DFT results

Calculations on Mg on Si's site next to Si on C's site in 4H-SiC (space group P63mc) (on the quasi-cubic site of C and the quasi-cubic site of Si, net spin 1 μB at charge +3 and 2 μB at charge +2) with HISS (remark: it has rearranged away from the named sites; one charge is never the lowest (negative U); such values missed their lab check) yield a relaxation energy (charge +3, from the geometry of charge +2) of 0.54 eV and a relaxation energy (charge +2, from the geometry of charge +3) of 0.80 eV.
With DD-r²SCAN, we obtain for Sr substituting for Al (Sr_Al) in wurtzite aluminum nitride (space group No. 186) (net spin 2 μB at charge +1 and 1 μB at charge 0) (remark: such values missed their lab check) a relaxation energy (charge +1, from the geometry of charge 0) of 0.84 eV, a Huang Rhys factor (charge +1, from the geometry of charge 0) of 19, an effective phonon energy (charge +1, along the +1/0 configuration coordinate) of 37 meV, a relaxation energy (charge 0, from the geometry of charge +1) of 0.86 eV, a Huang Rhys factor (charge 0, from the geometry of charge +1) of 18 and an effective phonon energy (charge 0, along the +1/0 configuration coordinate) of 40 meV.
Calculations on the vacancy–Mg complex (Vac_O–Mg_Hf) in m-hafnia (on the O site with 3 Hf neighbours at a mean 2.08 Å, net spin 1 μB at charge -1 and 0 μB at charge -2, in a metastable form at charge -2) with HSE06 hybrid DFT (remark: such values missed their lab check) yield a relaxation energy (charge -1, from the geometry of charge -2) of 1.05 eV, a Huang Rhys factor (charge -1, from the geometry of charge -2) of 31, an effective phonon energy (charge -1, along the -1/-2 configuration coordinate) of 28 meV, a relaxation energy (charge -2, from the geometry of charge -1) of 0.93 eV, a Huang Rhys factor (charge -2, from the geometry of charge -1) of 28 and an effective phonon energy (charge -2, along the -1/-2 configuration coordinate) of 26 meV.